DFT results

compound  case  method  remark  vertical rise Δz of Br at 13.3 fs [angstrom]  vertical rise Δz of Br at 28.3 fs [angstrom]  vertical rise Δz of Br at 43.3 fs [angstrom]  vertical rise Δz of Br at 61.3 fs [angstrom]  vertical rise Δz of Br at 82.3 fs [angstrom]  vertical rise Δz of Br at 106.3 fs [angstrom]
hydroxylated monoclinic HfO2(001), with 7.6 bridging OH per nm², then modified (OH replaced by Br: 3.8 per nm²)  recoil ejection of Br from the surface, one trajectory with 6.37 eV imparted along the outward normal to Br lying 0.87 Å below the uppermost atom and held to the surface by 2 Br-Hf bonds, 1.06 nm² surface cell at 0 K  r2SCAN molecular dynamics  the fragment may still share charge with the slab where its flight was stopped  0.51  1.04  1.51  2.00  2.50  3.00